Calculations on Nb2O8TiV (C2/m, #12) with WC yield a total magnetic moment per atom of 0.2 μB/atom.
With revPBE, we obtain for CsCl-type CoSi a total magnetic moment per atom of 0.3 μB/atom.
With RPBE, we obtain for AlMnNiTa (F-43m, #216) (fixed TaMnIrAl cell) a total magnetic moment per atom of 0.0 μB/atom.
Calculations on NaCrO2 (C2/m) (at 8 GPa) with DFT (PBEsol) yield a total magnetic moment per atom of 0.0 μB/atom.
With DFT (PBEsol), we obtain for Ba3RuMn2O9 (R3m) a total magnetic moment per atom of 0.1 μB/atom.
Calculations on FePtNi6 (Pmm2) (-1.5% biaxial strain in the (001) plane) with DFT (PBEsol) yield a total magnetic moment per atom of 0.9 μB/atom.
Calculations on FeGe2 (Fmmm) (at 20 GPa) with DFT (PBEsol) yield a total magnetic moment per atom of 0.0 μB/atom.
Calculations on a two-dimensional crystal of S4SnV with WC yield a total magnetic moment per atom of 0.1 μB/atom.
With PBE+U, we obtain for F7K2V (Pmmn, #59) a total magnetic moment per atom of 0.0 μB/atom.
With PBE+U, we obtain for Li2O11V4 (C2/m, #12) a total magnetic moment per atom of 0.0 μB/atom.
Calculations on Fe3Co2Cu7 (P-4m2) (at 4 GPa) with DFT (PBE) yield a total magnetic moment per atom of 0.9 μB/atom.
Calculations on PbVO3 (P4mm) (+1.6% biaxial strain in the (110) plane) with DFT (PBEsol) yield a total magnetic moment per atom of 0.2 μB/atom.
Calculations on CrF12K4Pt (R-3m, #166) (ε_biax = +1% in the (0001) plane) with DFT (r2SCAN) yield a total magnetic moment per atom of 0.1 μB/atom.
With PBE+U, we obtain for CoF7GaLi2 (Imma, #74) a total magnetic moment per atom of 0.3 μB/atom.
Calculations on F6LiNi3O2 (P2_1/c, #14) with PBE+U yield a total magnetic moment per atom of 0.6 μB/atom.
With DFT-LDA, we obtain for a two-dimensional crystal of MnPSe3 a total magnetic moment per atom of 0.4 μB/atom.